Calculated properties

Cs2TlInF6 (Fm-3m)
functional: PBEsol+D3(BJ)
remark: doubtful: the cell and its end members may not have kept one structure
ΔH_mix relative to CsTlF3 (Fm-3m) and CsInF3 (Fm-3m): -153.9 meV atom⁻¹